Computed values

Compound, Space group, Functional, Cell length a [angstrom], b [angstrom], c-axis length [angstrom], ρ [g/cm3], Mean distance to the closest neighbouring atom [angstrom], Cell angle beta (conventional cell) [deg]
NbMoWSSe₅, #8, r2SCAN+D3(BJ), 17.38, 3.341, 6.621, 7.212, 2.495, 106.8